AgIn5S4Se4 in P-42m by HLE16 => calculated largest eigenvalue gap in the neighborhood of the Fermi level 1.130 eV, calculated HOMO-LUMO energy gap ΔEHL 1.130 eV
Sr2PbO4-type Cd2SnO4, Ge substituting for Cd, with 6.25% germanium by HSE03 => calculated largest eigenvalue gap in the neighborhood of the Fermi level 1.141 eV, calculated HOMO-LUMO energy gap ΔEHL 1.141 eV